Simulation summary

Task: estimate the r²SCAN result for Y2Co5Si4 (space group Fmmm).
Answer: average Bader volume of Y 14.6 Å3, average Bader volume of Co 14.7 Å3 and average Bader volume of Si 13.7 Å3

Q: What does r²SCAN+rVV10 give for monoclinic S6SiSn4 (space group Cc, #9)?
A: The effective hole mass along a direction 2° from the a axis is 0.88 m_e, the b-axis hole mass m_h,b is 4.2 m_e and the hole effective mass at 2° from the normal to the ab plane is 5.0 m_e.

Q: What does r²SCAN+rVV10 give for rhombohedral B2Br8NaRb (space group R-3, #148)?
A: The CBM effective mass is 1.80 m_e.

Q: What does r²SCAN+rVV10 give for monoclinic HfSe3Sn (space group P21/m, #11)?
A: The hydrostatic pressure coefficient of the energy gap is -110 meV/GPa, the calculated bandgap volume deformation potential α_V is 3.10 eV, the calculated hydrostatic deformation potential of the lowest direct gap (dE/d ln V) is 3.03 eV and the B is 28.2 GPa.